Computed values

As2MnO6 (P-31m) by Boltzmann equation in r²SCAN+U → share of the lattice thermal conductivity that is tunnelling between modes at 300 K by the Boltzmann equation in r2SCAN+U 1.99 %, mean width of the phonons, as a share of their frequency, at 300 K by the Boltzmann equation in r2SCAN+U 1.02 %